{"compound": "monoclinic B₄FeMnRe₂", "space_group": "Pm", "method": "HSE06", "magnetization M [μB/atom]": 0.85}
{"compound": "rhombohedral Al₃VZr₂", "space_group": "R3̄m", "system": "+2.4% uniaxial strain parallel to [0001]", "method": "r2SCAN", "magnetization M [μB/atom]": 0.22}